Calculated properties

According to PBE+SOC, Sb2SeTe2 (P2_1/m) (remark: doubtful: it includes the strain energy of another functional's geometry) has an E_form of -0.15 eV/atom.